Simulation summary

With HSE06 ΔSCF on r2SCAN+rVV10 geometries, we obtain for a C atom (bonded to H and 2 C; C-C 1.37 to 1.41 Å) of intact adsorbed pyrrole on dried amorphous SiO$_{2}$ substrate with exposed, strained silicon sites and 1.4 × 10¹⁴ free OH groups per cm² (adsorbate coverage of 0.69 per nm²) (remark: not checked against measurements; one small patch, and a learned potential made the glass; the surface is metastable, as it has a lower form) a core-level C 1s binding-energy shift (relative to C bonded to H and 2 C in gaseous pyrrole) of 1.53 eV.

Calculations on a C atom (bonded to H, 2 C and Ru; one of 5 alike) of intact adsorbed (benzene)(1,3-cyclohexadiene)ruthenium on bare Ru(0001) slab (adsorbate coverage of 0.99 per nm²) with r2SCAN ΔSCF on r2SCAN+rVV10 geometries (remark: not checked against measurements; partly dissociated, with a bond stretched by over 18%; at best metastable, as a reacted form is lower) yield a core-level C 1s binding-energy shift (relative to C bonded to H, 2 C and Ru in gaseous Ru(C6H6)(chd), 1.43, 1.52 and 2.16 Å from its heavy neighbours, after adding the adsorbate-free surface's work function) of 0.04 eV, an initial-state part of the C 1s shift (relative to C bonded to H, 2 C and Ru in gaseous Ru(C6H6)(chd), 1.43, 1.52 and 2.16 Å from its heavy neighbours, after adding the adsorbate-free surface's work function) of 2.17 eV and a final-state (screening) part of the C 1s shift (relative to C bonded to H, 2 C and Ru in gaseous Ru(C6H6)(chd), 1.43, 1.52 and 2.16 Å from its heavy neighbours, after adding the adsorbate-free surface's work function) of -2.13 eV.

Calculations on a C atom (in C8H13HfO; bonded to 3 C and Hf) of the adsorbed product of the step O-H* + Hf(MeCp)2Me(OMe) → O-Hf(MeCp)Me(OMe)* + MeCpH on hydroxylated m-HfO$_{2}$($\bar{1}$11) with terminal and bridging OH coverages of 2.3 and 2.3 nm⁻² (adsorbate coverage of 0.76 per nm²) with PBEsol ΔSCF on r2SCAN+rVV10 geometries (remark: not checked against measurements; the product may have lower forms) yield a core-level C 1s binding-energy shift (relative to C bonded to 3 C and Hf in gaseous Hf(MeCp)2Me(OMe)) of -0.21 eV.

Calculations on a C atom (in CH3OS; bonded to 3 H and S) of reacted MeSO3H (split into CH3OS (on Mo), O (on Mo) and OH (on Mo)) on bare Mo(110) (coverage 0.89 per nm²) with RPBE ΔSCF on r2SCAN+rVV10 geometries (remark: not checked against measurements; other products may be lower) yield a core-level C 1s binding-energy shift (relative to C bonded to 3 H and S in gaseous MeSO3H, after adding the adsorbate-free surface's work function) of -2.58 eV.

Calculations on a C atom (bonded to 3 H and N) of intact adsorbed MeNH2 on clean Si(100)-p(2×2) surface with asymmetric dimers (adsorbate coverage of 0.85 per nm²) with PBEsol ΔSCF on r2SCAN+rVV10 geometries (remark: not checked against measurements) yield a core-level C 1s binding-energy shift (relative to C bonded to 3 H and N in gaseous MeNH2) of -0.06 eV.